DFT results

## Ti6C5Se [C2/m]
r²SCAN results
mean distance from the Se site to its 6 nearest neighbours: 2.442 Å